Calculated properties

formula; symmetry; method; density of electronic states g(E) within roughly 0.4 eV on either side of the Fermi level [states/eV per atom]; spin polarization near the Fermi level [%]; largest local spin magnetic moment μ_spin [μ_B]
PrZn3P3; P63/mmc; PBEsol; 0.841; 94.57; 1.952